Computed values

Crystal; Space group; System; Theory; Remark; Result
the reaction HfCp(NH)Cl2* → HfCpNCl2* + H* on Hf/N-terminated HfN(100); -; -; optB88-vdW//rev-vdW-DF2; "the same calculation in rev-vdW-DF2 missed its lab check; the barrier may be too low, as DFT didn't follow the whole path"; activation barrier from the adsorbed reactant 1.47 eV
wurtzite-type ZnO containing Y at 12.5% of cation sites and charge-balancing cation vacancies at 6.25% of cation sites; -; fully relaxed, single Zn39Y6O48 SQS, single domain; HSE06 hybrid DFT; the same calculation in r2SCAN+rVV10 missed its lab check; "piezoelectric constant d33 12.1 pm/V; piezoelectric constant d31 -4.8 pm/V; piezoelectric constant d15 -9.5 pm/V; piezoelectric constant d33,f of a clamped film (along c) 7.81 pm/V"
single Pd adatom on diamond(111) with one H on each top C atom; -; -; r2SCAN+rVV10; this method missed its lab check on metal adatoms; adsorption energy from the free atom (negative if bound) -1.131 eV
amorphous La2Si2O7; -; reaction Si-O + HCl → Si-Cl + H-O of one molecule with one Si-O bond, at one 1.69 Å bond picked as typical, with the attacked Si bonded to 4 O, and the leaving O to 2 Si and 1 La at angles of 90° and 135° to the bond, in the product; r2SCAN+rVV10; "a learned potential made the glass; other bonds change too"; "distance from the attacked Si to the leaving O 2.61 Å; distance from the attacked Si to the molecule's Cl 2.09 Å; distance from the molecule's Cl to the transferred H 2.88 Å; distance from the leaving O to the transferred H 0.99 Å"
c-[C(CHCH3)CHCHCHCH] adsorbed on NiAl(100) with Al termination; -; -; detailed balance with unit sticking on r2SCAN+rVV10//rev-vdW-DF2; the same calculation in rev-vdW-DF2 missed its lab check on binding energies; "log10 of the desorption rate constant in s⁻¹ (200 °C) -20.0; log10 of the desorption rate constant in s⁻¹ (300 °C) -13.2; log10 of the desorption rate constant in s⁻¹ (400 °C) -8.5"
α-cristobalite SiO2(101) with 4.9 F per nm²; -; recoil ejection of SiF from the surface, kick 25° from the outward normal at a random open azimuth to the group SiF as a whole, which has 3 Si-O bonds to the surface and whose Si lies 1.45 Å below the highest atom, 1.63 nm² cell at 0 K; r2SCAN+rVV10 on r2SCAN geometries; not checked against measurements; frozen-atom removal energy (to take neutral SiF far away with every atom frozen) 16.32 eV
α-Al2O3; -; Fe interstitial defect (Fe_i), total magnetic moment 1 μB for q = -1 and 2 μB for q = -2; r2SCAN meta-GGA; "one charge is never the lowest (negative U); the spin is unsure; this method missed its lab check"; "transition level above valence band (-1/-2) 6.51 eV; transition level below conduction band (-1/-2) 0.64 eV"
Ga(C2H5)3 + CH3CH2OH → Ga(CH3CH2O)(C2H5)2 + C2H6 (gas-phase protonolysis); -; -; r2SCAN-D4//ωB97X-D3(BJ); -; reaction enthalpy at 298 K -100.9 kJ/mol
the reaction HCOOH* + Br* → HCOO* + HBr* on W(110); -; -; RPBE//rev-vdW-DF2; -; activation barrier from the separately adsorbed reactants 1.39 eV
gas-phase oxygen transfer Cu(hfac) + N2O → CuO(hfac) + N2; -; hfac: hexafluoroacetylacetonate; r2SCAN-D4//ωB97X-D3(BJ); "the same calculation in ωB97M-V missed its lab check on activation energies; DFT didn't confirm the whole path; a far lower saddle may exist"; transition-state enthalpy at 298 K (relative to the separated reactants, triplet path, step 2 of 2) 65.8 kJ/mol
B2* dissociation into 2 B* on the Co/Si-terminated CoSi(100) surface; -; -; harmonic transition-state theory on optB88-vdW//rev-vdW-DF2; "the same calculation in rev-vdW-DF2 missed its lab check on barriers; the surface itself rearranges; the saddle has no imaginary mode on a rigid slab"; "log10 of the forward rate constant in s⁻¹ (200 °C) -6.3; log10 of the forward rate constant in s⁻¹ (300 °C) -2.9; log10 of the forward rate constant in s⁻¹ (400 °C) -0.4"
single Ga atom on freestanding 1H-MoS2 monolayer with two adjacent S vacancies in the top S layer; -; adsorbed from above; r2SCAN+rVV10; -; shortest Ga-S distance 2.91 Å
β-Si3N4; P63/m; Al on Si's site next to C on Si's site, net spin 0 μB at charge -1 and 1 μB at charge -2; DD-r2SCAN; the pair isn't bound at some charges; "mass-weighted displacement ΔQ between the charge states (-1/-2) 3.46 amu^½ Å; largest displacement of an atom between the charge states (-1/-2) 0.49 Å"
tungsten-doped rutile GeO2 (P42/mnm), 4.17% Ge-site substitution, 1.5×10²¹ cm⁻³; -; periodic array of neutral dopants, undoped r2SCAN lattice, site symmetry mmm, no SOC; LAK on r2SCAN geometries; "not checked against measurements; another form is close in energy, and other methods may prefer it"; "computed mean energy of the lowest majority-spin W d level in the gap (above the valence band edge) 1.73 eV; computed bottom of the lowest majority-spin W d level in the gap (above the valence band edge) 1.72 eV; computed top of the lowest majority-spin W d level in the gap (above the valence band edge) 1.74 eV; filling of the lowest majority-spin W d level in the gap 100 %; share on W of the lowest majority-spin W d level in the gap 78 %"
Mo(C6H6)2(g) + 10 O3(g) → Mo(s) + 12 CO2(g) + 6 H2O(g); -; -; RPBE//rev-vdW-DF2; this method missed its lab check, putting depositions too far uphill; "electronic reaction energy -77.23 eV; reaction free energy with each gas at 1 bar (200 °C) -81.50 eV; reaction free energy with each gas at 1 bar (300 °C) -82.50 eV; reaction free energy with each gas at 1 bar (400 °C) -83.48 eV"
atomic F coadsorbed with a pre-existing C adlayer (9.3 atoms nm⁻²) on Al-terminated Al3Ta(110); -; supercell area of 1.4 nm²; RPBE//rev-vdW-DF2; "the same calculation in rev-vdW-DF2 missed its lab check on clean surfaces; the surface itself rearranges; the layer rearranges into a lower form than its reference; the search may have missed a lower arrangement of the layer; may include a further rebuilding of the surface"; "adsorption energy (negative if bound) -6.36 eV; change in adsorption energy from the clean surface (positive if weaker) -1.24 eV"
adsorbed SiHCl2 on tetragonal MoSi2(112) (Si termination, 14.5 F/nm² preadsorbed); -; supercell area of 1.24 nm²; rev-vdW-DF2; "this method missed its lab check on clean surfaces; the surface itself rearranges; the layer rearranges into a higher form than its reference, and a lower one may exist; an adsorbed state may be short-lived; the layer has a lower arrangement that the search missed; may include a further rebuilding of the surface"; "formation energy (against HCl(g), SiH4(g) and H2(g)) -1.37 eV; change in adsorption energy from the clean surface (positive if weaker) 1.24 eV"
bilayer of GaSe-type GaInS2 (S-In-Ga-S from the bottom) on SnSe2 with its upper layer shifted 5/12 of the cell's long diagonal from AbC CbbC stacking; -; notation read upward, anions as capital letters, coherently strained to a shared lattice, AbC-AccA at 1/3; r2SCAN+rVV10; not checked against measurements; "energy relative to AbC AccA stacking 8.52 meV per unit cell; interlayer spacing between the facing atomic planes 3.203 Å; electrostatic potential step (vacuum above minus below) 328.6 mV"
near-interface V_O–N complex for SiO2 on polar-face 4H-SiC; -; depth 0.9 Å in a-SiO2 from interface 1, on Si-face 4H-SiC (0001); HSE06 hybrid DFT; "one site in one model; its rebonding leaves an atom further out short of a bond; this method missed its lab check"; isotropic N-14 hyperfine coupling of the atom with the most spin (charge state +2) 22.5 MHz
SiH2Cl2* → SiHCl2* + H* step on PtSi(011) with Si termination, axes b < a < c, and 5.1 F per nm² preadsorbed; -; supercell area of 1.58 nm²; harmonic transition-state theory on r2SCAN+rVV10//rev-vdW-DF2; "the same calculation in rev-vdW-DF2 missed its lab check on clean surfaces' barriers; any barrier to entering the layer is left out"; log10 of the reaction probability per collision from the gas (300 °C, if the layer doesn't block it) -4.8
bare (100)-oriented TiN surface; -; ordered monolayer of the carboxylic acid C8H8O2 (R-COOH → RCOO* + ½ H2, R = benzyl); rev-vdW-DF2; this kind of calculation missed its lab check; packing density with the lowest energy per molecule (out of 3.2, 3.74 and 4.48) 3.20 molecules/nm²
freestanding ZrO2 membrane with (001) faces and 6 cation layers, derived from the tetragonal P42/nmc polymorph; -; orientation given for a 3.6 × 3.6 × 5.2 Å bulk cell, each surface carrying 1 adsorbed NH3 per 26 Å²; HSE06 on r2SCAN+rVV10 geometries; "not checked against measurements; the film left that phase as it relaxed, and what it became depends on the search"; "excess energy per surface area (mean of both faces, relative to the crystal and free NH3 at 0 K) 0.483 J/m²; energy relative to the bulk monoclinic (P21/c) phase and free NH3 at 0 K 225.1 meV per cation"
the gas-phase addition MoO2(acac)2 + Si2H6 → Mo(SiH3O)2(acac)2; -; acac: acetylacetonate; ωB97X-D3(BJ); -; "reaction entropy at 298 K and 1 bar -146.9 J/(mol K); zero-point contribution to the reaction enthalpy 10.3 kJ/mol"
8-formula-unit CaTiO3 perovskite supercell with 1 Sr substituted for Ca and 1 Zr for Ti; -; one SQS supercell relaxed to zero stress, P1 symmetry, pseudocubic a ≤ b ≤ c; r2SCAN+rVV10; not checked against measurements; "lattice constant a 3.841 Å; lattice constant b 3.850 Å; lattice constant c 3.856 Å; volume per formula unit 57.02 Å³"
amorphous In3GaZn2O8 with an amorphous Al2O3 overlayer; -; "In vacancy with added H (charge -2; 2.3 Å into the amorphous In3GaZn2O8 from the interface; nearest its centre are H at 0.8 Å, O at 1.0 Å and Zn at 1.5 Å) in a stack"; PBEsol on HSE06 geometries; "atoms' shifts narrowly missed their lab check; one small model of the interface; includes a wider rearrangement of the stack; atoms move off their sites"; "initial-state O 1s binding-energy shift caused by the defect (one atom 1.0 Å from the defect's centre) 0.55 eV; initial-state Zn 2p binding-energy shift caused by the defect (one atom 1.5 Å from the defect's centre) -0.42 eV; initial-state O 1s binding-energy shift caused by the defect (one atom 1.8 Å from the defect's centre) -0.82 eV; initial-state O 1s binding-energy shift caused by the defect (one atom 2.5 Å from the defect's centre) -0.60 eV; initial-state O 1s binding-energy shift caused by the defect (one atom 2.7 Å from the defect's centre) -0.80 eV; initial-state Zn 2p binding-energy shift caused by the defect (one atom 2.7 Å from the defect's centre) -0.48 eV"
pristine Ir(111); -; "C atom (bonded to 3 H and O; one of 4 alike) of intact adsorbed Ti(OMe)4, θ = 0.98 nm⁻²"; r2SCAN ΔSCF on r2SCAN+rVV10 geometries; not checked against measurements; "core-level C 1s binding-energy shift (relative to C bonded to 3 H and O in gaseous Ti(OMe)4, after adding the adsorbate-free surface's work function) -0.44 eV; initial-state part of the C 1s shift (relative to C bonded to 3 H and O in gaseous Ti(OMe)4, after adding the adsorbate-free surface's work function) 1.27 eV; final-state (screening) part of the C 1s shift (relative to C bonded to 3 H and O in gaseous Ti(OMe)4, after adding the adsorbate-free surface's work function) -1.71 eV"
Si2N2O; Cmc21; B on Si's site next to P on Si's site, charge 0, C1 symmetry; r2SCAN meta-GGA; -; "bond length P-O (at the defect) 1.476 Å; mean distance from B to 3 N neighbours (for the defect's B) 1.489 Å; net spin moment 0 μB"
bixbyite In2O3; Ia-3; N on O's site next to interstitial H, net spin 1 μB at charge +3 and 0 μB at charge +2, in a metastable form at charge +2; HSE06 hybrid DFT; "it has rearranged away from the named sites; one charge is never the lowest (negative U); a lower electronic state was found; the pair isn't bound at some charges; such barriers missed their lab check, and real ones can be far lower"; "classical capture barrier from the configuration-coordinate curves (electron capture at charge +3) 0.01 eV; Marcus capture barrier (electron capture at charge +3) 0.00 eV"
gaseous InCl2(hmds); -; name: (bis(trimethylsilyl)amido)dichloroindium; ωB97X-D3(BJ); -; "Hirshfeld charge on the In atom 0.63 e; Hirshfeld charge on each Cl atom -0.26 e; Hirshfeld charge on the bis(trimethylsilyl)amido ligand -0.11 e"
bilayer of H-WSTe (S-W-Te from the bottom) on H-WSTe (Te-W-S from the bottom) in AbA AcA stacking; -; stacking notation starts at the bottom, capitals mark anions; HSE06-D3(BJ) on r2SCAN+rVV10 geometries; "not checked against measurements; sensitive to the layer spacing, which this method didn't relax"; energy relative to AbA BaB stacking 128.15 meV per unit cell
amorphous InGaZnO4 (cooled at 3 K/ps); -; "O atom (bonded to 1 In, 1 Ga and 1 Zn; to 1 In, 2 Ga and 1 Zn without the defect; 1.82 Å from the defect) at interstitial H (charge +1; as a hydroxyl; nearest metals Ga at 2.3 Å, Ga at 2.6 Å, In at 2.8 Å, Zn at 2.9 Å and In at 3.0 Å)"; HSE06 on r2SCAN geometries; "such values missed their lab check; a learned potential made the glass; includes a lasting rearrangement of the glass"; quadrupole coupling C_Q of ¹⁷O -3.14 MHz
bulk GaSb (F-43m) in which 3.12% of the antimony sites are occupied by tin (impurity density 5.5×10²⁰ cm⁻³); -; periodically repeated neutral impurity, at the pure host's r2SCAN+rVV10 lattice constants, SOC not included; r2SCAN meta-GGA; the same calculation in HSE06 missed its lab check; "computed change in the band gap (undoped host with as many holes in jellium) 0.001 eV; rise of the absorption edge (undoped host with as many holes in jellium) 0.487 eV; optical effective mass (undoped host with as many holes in jellium) 0.321 m_e; unscreened plasma energy (undoped host with as many holes in jellium) 1.54 eV"